Zn7MgO8 (space group P3m1), biaxially strained by -2% in the (0001) plane / PBEsol / calculated E_gap 0.8 eV